We ran DFT-LDA on Sr2Ag4Te3S [Amm2] (remark: doubtful: it includes the strain energy of another functional's geometry) and found that its energy relative to the composition-weighted average of SrAg2Te2 and SrAg2S2 in their I4/mmm forms is 23.98 meV atom⁻¹.